When bulk GeO2 (hexagonal, quartz type, P3121) is measured, the band gap is 6.6 eV. Calculations on the (0001) surface plane of α-quartz GeO2 (7.6 Å thick film) with HSE06@PBE yield a theoretical band gap of 4.63 eV.
With MACE-MPA-0 (machine-learned potential), we obtain for BaSrTiSnO6 (Pmmm) a bulk modulus of 149 GPa.